First-principles data

RuTi [Pm-3m, No. 221], Sn_Ru center, chemical potentials bounded by the elemental phases or spontaneous vacancy formation, competing compounds not considered by r2SCAN (remark: not checked against measurements) → heat of solution of bulk tin at the Ru-rich limit 2.11 eV, heat of solution of bulk tin at the Ti-rich limit 0.42 eV
amorphous HfAl2O5 with one added Co atom, +2 charge state, Fermi level at the middle of the gap, averaged over supercells using the most stable site in each by PBEsol on r²SCAN geometries (remark: not checked against measurements; a learned potential made the glass) → formation energy in the Co-rich limit (bulk Co reference) 1.50 eV, insertion energy relative to an isolated Co atom -4.32 eV
scandium trialuminide [Pm-3m, No. 221], Cd_Sc center by optB86b-vdW on r²SCAN geometries (remark: not checked against measurements) → heat of solution of cadmium (references: bulk Cd and bulk Sc) 3.31 eV
titanium silicon carbide [P63/mmc, No. 194], Cd_C center by optB86b-vdW on r²SCAN geometries (remark: not checked against measurements) → dissolution energy of Cd with bulk Cd and diamond as reference states 7.16 eV
tantalum disilicide [P6222, No. 180], Sn_Ta center, chemical potentials bounded by the elemental phases or spontaneous vacancy formation, competing compounds not considered by optB86b-vdW on r²SCAN geometries (remark: not checked against measurements) → heat of solution of bulk tin at the Ta-rich limit 5.33 eV, heat of solution of bulk tin at the Si-rich limit 3.97 eV
one Rh interstitial in carbon-doped oxide (SiCOH) with a methyl-to-Si ratio of 1/3, +2 charge state, Fermi level at the middle of the gap, averaged over supercells using the most stable site in each by DD-PBE0 on r²SCAN geometries (remark: not checked against measurements; the glass is a bond-switching model) → insertion energy relative to an isolated Rh atom 0.73 eV
Ti2AlN [P63/mmc], O trapped at a vacancy of N, O next to 6 Ti, including the vacancy's formation, O taken from H2O with release of H2, removed N referred to the pure element by r²SCAN+rVV10 on rescaled r²SCAN geometries (remark: not checked against measurements) → solution energy E_sol excluding zero-point energy 1.25 eV, solution energy with zero-point vibrational energy (ZPVE) evaluated at the r2SCAN level 1.03 eV
amorphous W64B20N16 with one added Hf atom, relaxation started from the biggest holes in the network, averaged over sites by RPBE on r²SCAN geometries (remark: not checked against measurements; a learned potential made the glass) → formation energy in the Hf-rich limit (bulk Hf reference) -0.56 eV
niobium trialuminide [I4/mmm, No. 139], Fe_Al center, most favorable crystallographically distinct site by optB86b-vdW on r²SCAN geometries (remark: not checked against measurements) → heat of solution of iron (references: bulk Fe and bulk Al) 1.33 eV
NbSi2 [P6222], Cu on Nb's site, rich limits set by the pure elements or spontaneous vacancies, ignoring other compounds by optB86b-vdW on r²SCAN geometries (remark: not checked against measurements) → heat of solution of bulk copper at the Nb-rich limit 3.25 eV, heat of solution of bulk copper at the Si-rich limit 1.66 eV
Ta2C [P-3m1], V on Ta's site by PBEsol on r²SCAN geometries (remark: not checked against measurements) → heat of solution of vanadium (references: bulk V and bulk Ta) 0.51 eV
Mo3Al [Pm-3n], Ni on Al's site by r2SCAN (remark: not checked against measurements) → heat of solution of nickel (references: bulk Ni and bulk Al) 1.31 eV
titanium carbide [Fm-3m, No. 225], Rh_Ti center by RPBE on r²SCAN geometries (remark: not checked against measurements) → heat of solution of rhodium (references: bulk Rh and bulk Ti) 3.60 eV
nickel disilicide [Fm-3m, No. 225], In_Si center by RPBE on r²SCAN geometries (remark: not checked against measurements) → heat of solution of indium (references: bulk In and bulk Si) 0.96 eV
tantalum nitride [P-6m2, No. 187], one I atom captured by the N monovacancy, I coordination: 6 Ta + 8 N, incl. E_f of the N vacancy, μ_I from I2(g), μ_N from elemental N by RPBE on rescaled r²SCAN geometries (remark: not checked against measurements; the small cell strains the trapped impurity, raising its energy) → solution energy E_sol excluding zero-point energy 11.91 eV, solution energy with zero-point vibrational energy (ZPVE) evaluated at the r2SCAN level 11.96 eV
cobalt disilicide [Fm-3m, No. 225], one P atom captured by the Si monovacancy, P coordination: 4 Co + 6 Si, vacancy E_f included, P ref.: PH3 with H2 evolved, Si ref.: pure element by r²SCAN+rVV10 on rescaled r²SCAN geometries (remark: not checked against measurements) → solution energy E_sol excluding zero-point energy -0.15 eV, solution energy with zero-point vibrational energy (ZPVE) evaluated at the r2SCAN level -0.33 eV
Ni2Al3 [P-3m1, No. 164], one S atom captured by the Al monovacancy, most favorable of the nonequivalent Al sites, S surrounded by 5 Ni and 6 Al, counting the cost of creating the vacancy, S supplied by H2S with H2 evolution, Al chemical potential from its elemental phase by RPBE on rescaled r²SCAN geometries (remark: not checked against measurements) → solution energy E_sol excluding zero-point energy 1.92 eV, solution energy with zero-point vibrational energy (ZPVE) evaluated at the r2SCAN level 1.83 eV
zirconium disilicide [Cmcm, No. 63], Na_Zr center, chemical potentials bounded by the elemental phases or spontaneous vacancy formation, competing compounds not considered by PBEsol on r²SCAN geometries (remark: not checked against measurements) → heat of solution of bulk sodium at the Zr-rich limit 3.54 eV, heat of solution of bulk sodium at the Si-rich limit 1.26 eV
amorphous TiO2 with one added Rh atom, +3 charge state, Fermi level at the middle of the gap, averaged over supercells using the most stable site in each by DD-PBE0 on r²SCAN geometries (remark: not checked against measurements; a learned potential made the glass) → insertion energy relative to an isolated Rh atom -5.53 eV
niobium carbide [Fm-3m, No. 225], Cd_Nb center by RPBE on r²SCAN geometries (remark: not checked against measurements; the ideal crystal is unstable in this method) → heat of solution of cadmium (references: bulk Cd and bulk Nb) 5.44 eV
TiTaN2 [I41/amd, No. 141], In_Ti center, atomically ordered alloy by optB86b-vdW on r²SCAN geometries (remark: not checked against measurements) → heat of solution of indium (references: bulk In and bulk Ti) 5.90 eV
an extra Nb atom in amorphous Ta50Si20N30, relaxed from the largest voids, mean over sites by PBEsol on r²SCAN geometries (remark: not checked against measurements; a learned potential made the glass; an estimate, as the glass settled further at some sites) → formation energy in the Nb-rich limit (bulk Nb reference) 0.01 eV
titanium disilicide [Cmcm, No. 63], one Br atom captured by the Si monovacancy, lowest-energy V_Si site, Br coordination: 4 Ti + 8 Si, incl. E_f(V_Si), μ_Br from Br2(g), μ_Si from pure Si by r2SCAN (remark: not checked against measurements) → solution energy E_sol excluding zero-point energy 3.07 eV, zero-point-corrected energy of solution ΔE_sol 3.09 eV
amorphous MoN with one added Pd atom, relaxation started from the biggest holes in the network, averaged over sites by r2SCAN (remark: not checked against measurements; a learned potential made the glass; an estimate, as the glass settled further at some sites; the glass settled further at some sites) → formation energy in the Pd-rich limit (bulk Pd reference) 0.94 eV